First-principles data

At the DFT-r2SCAN level, ordered HfW0.5Mo1.5N3 [P3m1, No. 156] (under biaxial strain of -0.75% in the (0001) plane) shows a calculated energy gap of 0.0 eV.
According to DFT-PBEsol, Hf2VMoSi4 [Pmmm, No. 47] has a calculated energy gap of 0.0 eV.
According to GW (G0W0 from PBE), cubic SrTiO3 [Pm-3m] (+3% uniaxial strain along [001], other dimensions held) has a calculated energy gap of 3.0 eV. Measurements on unstrained SrTiO3 (Pm-3m) find a band gap of 3.2 eV (298 K).
At the DFT-PBEsol level, HfSnO4 [P4/mmm, No. 123] shows a calculated energy gap of 0.8 eV.